Calculated properties

crystal & space group & system & method & remark & energy of substitution [eV] \\
\hline
antiferroelectric orthorhombic PbHfO$_3$ & - & aluminum atom occupying a lead lattice site (4-fold site), 1 in 8 & DFT (PBE) & doubtful: it includes the strain energy of another functional's geometry & -0.61 \\
rock-salt SnTe & - & germanium atom occupying a tin lattice site, 1 in 16 & DFT (PBEsol) & doubtful: the cells may differ in a second way, such as a distortion that only some of them made, so their differences needn't come from the stated change & 0.49 \\
ScAlO$_3$ & R3c, No. 161 & indium atom occupying an aluminum lattice site, 1 in 8 & r2SCAN+rVV10 & doubtful: it includes the strain energy of another functional's geometry & 4.71 \\
ZrTi2N3 & P-3m1 & Sn substituting for Zr, 1 in 4 & DFT (PBE) & - & 6.33 \\
ordered AgBr$_{0.75}$Cl$_{0.25}$ & Pm$\bar{3}$m, No. 221 & zinc atom occupying a silver lattice site (next to 6 Br), 1 in 16 & r2SCAN meta-GGA & doubtful: it includes the strain energy of another functional's geometry & 0.65 \\
NiRu$_3$Al$_4$ & Im$\bar{3}$m, No. 229 & cobalt atom occupying a nickel lattice site, 1 in 4 & PET-OMat-S (machine-learned potential) & - & 0.46 \\
Zr3Ti2Si3 & P63/mcm & Ag substituting for Ti, 1 in 8 & SevenNet-0 (machine-learned potential) & - & 1.74 \\
Cu$_3$Pt & Pm$\bar{3}$m, No. 221 & silver atom occupying a copper lattice site, 1 in 24 & DFT (PBEsol) & - & 0.54 \\
BaAl$_4$ & I4/mmm, No. 139 & gallium atom occupying an aluminum lattice site (5-fold site), under +1.5% of biaxial strain in the (001) plane, 1 in 20 & PET-OMat-S (machine-learned potential) & - & -0.33 \\
Al2B2N2AsP & P-6m2 & Se substituting for P, 1 in 4 & PBE+D3(BJ) & - & 1.43 \\
cubic Laves phase CaIr$_2$ & - & nickel atom occupying an iridium lattice site, 1 in 16 & revPBE & doubtful: it includes the strain energy of another functional's geometry & 0.10 \\
Ga$_3$Al$_3$As$_2$Sb$_4$ & P1, No. 1 & tin atom occupying an aluminum lattice site (next to 2 As and 2 Sb), 1 in 6 & vdW-DF & doubtful: it includes the strain energy of another functional's geometry & 1.10 \\
B2 ScAl & - & tantalum atom occupying a scandium lattice site, 1 in 16 & PET-MAD-S 1.6 (machine-learned potential) & - & 1.26 \\
LaNiSi & I41md & Zn substituting for Ni, under -1.5% of biaxial strain in the (001) plane (on the ordered crystal's own axes), 1 in 10 & r2SCAN+rVV10 & doubtful: it includes the strain energy of another functional's geometry & 0.22 \\
Bi2O2S & I4/mmm & Cl substituting for O, 1 in 10 & LAK & doubtful: it includes the strain energy of another functional's geometry & 3.05 \\
InGa$_3$Al$_2$N$_6$ & Cm, No. 8 & carbon atom occupying a nitrogen lattice site (site 1 of 6), 1 in 12 & SevenNet-0+D3(BJ) (machine-learned potential) & - & 3.24 \\
PbSbS$_2$Br & C2/m, No. 12 & chlorine atom occupying a sulfur lattice site (4-fold site), 1 in 12 & PBE+D3 & doubtful: it includes the strain energy of another functional's geometry & -0.16 \\
skutterudite LaRu$_4$P$_{12}$ & - & iridium atom occupying a ruthenium lattice site, 1 in 8 & BLYP & doubtful: it includes the strain energy of another functional's geometry & -0.92 \\
RuIr$_3$O$_8$ & Cmmm, No. 65 & niobium atom occupying an iridium lattice site (site 1 of 2), 1 in 6 & DFT (PBE) & - & -5.42 \\
GeSi7 & R3 & C substituting for Ge, 1 in 4 & DFT (PBEsol) & - & 0.92 \\
GeSSe & - & iodine atom occupying a sulfur lattice site in a sheet, 1 in 12 & DFT (PBE) & doubtful: it includes the strain energy of another functional's geometry & -0.60 \\
CdIn2O4 & I41/amd & Al substituting for Cd, 1 in 4 & MACE-MPA-0 (machine-learned potential) & - & -2.78 \\
ZnSiN$_2$ & P3m1, No. 156 & aluminum atom occupying a silicon lattice site, under +1.2% of biaxial strain in the (0001) plane (on the ordered crystal's own axes), 1 in 9 & DFT (PBE) & - & -0.94 \\
ThCr2Si2-type BaRu2As2 & I4/mmm & P substituting for As, 1 in 10 & DFT (PBE) & - & -0.68 \\